DFT results

hybrid DFT (HSE06) gives neutral V_U in α-UH2O4 (supercell size: 56 atoms, reference: pure elements) (remark: doubtful: it includes the strain energy of another functional's geometry) a formation energy of 17.19 eV. MACE-MPA-0 (machine-learned potential) gives neutral Pd_Zn in Pd8Zn2P [P4/mmm] (supercell size: 44 atoms, reference: pure elements) a formation energy of 1.17 eV. OFR2 predicts that neutral V_Mg (7-fold site) in Mg4PdAg2 [R-3m] (supercell size: 28 atoms, reference: pure elements) (remark: doubtful: it includes the strain energy of another functional's geometry) has a formation energy of 1.78 eV. DFT-PBEsol predicts that neutral V_Sc in ScHfZr6 [Amm2] (supercell size: 32 atoms, reference: pure elements) has a formation energy of 2.59 eV.